Calculated properties

AlSb (F-43m) with S on 3.12% of the Sb sites (5.4×10²⁰ cm⁻³), periodic array of neutral dopants, at the undoped r2SCAN+rVV10 lattice, no spin-orbit coupling by TASK on r2SCAN geometries (remark: not checked against measurements; its carriers are neither clearly free nor bound; the conduction band edge is ill-defined) => doping-induced shift of the lowest level of the split conduction band edge -0.166 eV, spectral weight of the lowest level of the split conduction band edge 46 %, ΔE of the second-lowest split CBM level (doped minus undoped) 0.039 eV, spectral weight (split conduction band edge, 2nd-lowest level) 47 %